Simulation summary

[HSE06@PBE] BiSi2TaO8 [I-4m2, tetragonal], (100)-oriented surface, 3.4 Å thick film: electron affinity = 4.10 eV
[r²SCAN] indium gallium aluminum antimonide In2Ga2AlSb5 [C2, monoclinic], lead-for-gallium substitution (site 2 of 2), 1-in-6 replacement: substitution energy = 1.03 eV